Calculated properties

formula, space group, case, method, remark, result
Sc3Ga, Pm-3m, "neutral Ga vacancy, 32-atom cell", HSE06, -, density of states within about 0.4 eV of the Fermi level 1.182 states/eV per atom
Ru3Ir2Ni, P3m1, -, PBEsol, -, bulk modulus 337 GPa
Ta2Sn4Pt2PSe15, Cm, close pair, r2SCAN+rVV10, -, density of states within about 0.4 eV of the Fermi level 0.288 states/eV per atom
SrCuMnTe3, P21/m, "neutral Te vacancy (next to 3 Cu and 1 Mn), 24-atom cell", r²SCAN, -, density of states within about 0.4 eV of the Fermi level 0.412 states/eV per atom; spin polarisation near the Fermi level 64.86 %; net spin moment of the cell 16.7 μB; largest spin moment on one atom 4.135 μB
Mg2PtGaO6, R3, "neutral Pt vacancy, 40-atom cell, from the pure elements", PBEsol, -, formation energy 6.61 eV
MoSi2-type Au2Al, I4/mmm, -, LDA, -, density of states within about 0.4 eV of the Fermi level 0.244 states/eV per atom
Cu2CdSiS2Se2, Fmm2, "selenium-site antimony, 1 in 8", PBEsol, "doubtful: the moment doesn't fit the electron count, so bands are partly filled on this k-mesh", theoretical widest gap near the Fermi level 0.276 eV; theoretical gap between filled and empty levels 0.000 eV
AgCu4, P4/nmm, -, r²SCAN, -, density of states within about 0.4 eV of the Fermi level 0.291 states/eV per atom
LaCuO3, R-3c, "copper-site nickel, 1 in 8", PBEsol, -, density of states within about 0.4 eV of the Fermi level 0.273 states/eV per atom
Ag4SiSe4, Cm, -, MACE-MPA-0 (machine-learned potential), -, lowest optical phonon at the zone centre (negative if imaginary) 31.20 cm⁻¹
U2Ni2In, P4/mbm, -, LDA, -, density of states within about 0.2 eV of the Fermi level 2.372 states/eV per atom; spin polarisation near the Fermi level 67.98 %; largest spin moment on one atom 0.883 μB
pyrochlore calcium pyrotantalate, -, "calcium-site silver, 1 in 8", optB88-vdW, -, net spin moment of the cell 1 μB; largest spin moment on one atom 0.447 μB
MgYAu4Zn2, R-3m, "(11-20) slab, 4.5 Å film", PBEsol, -, work function 4.11 eV
Pt4Cu5Ge, P-1, "neutral missing platinum atom (next to 7 Cu, 2 Ge and 3 Pt), 30-atom cell", vdW-DF3-opt1, -, density of states within about 0.4 eV of the Fermi level 0.346 states/eV per atom
Mg2Pb5S7, C2/m, "neutral sulfur self-interstitial, 42-atom cell, from the pure elements", HSE06, doubtful: it includes the strain energy of another functional's geometry, formation energy 1.63 eV
PtAu5Cu6, Immm, "neutral missing copper atom (next to 6 Au, 4 Cu and 2 Pt), 36-atom cell", HSE06, -, density of states within about 0.4 eV of the Fermi level 0.197 states/eV per atom